Calculated properties

RuSSe (Fdd2) by r2SCAN => electron effective mass along the a axis 0.41 m0, electron effective mass along [001] 0.45 m0, electron mass parallel to the b-axis 3.1 m0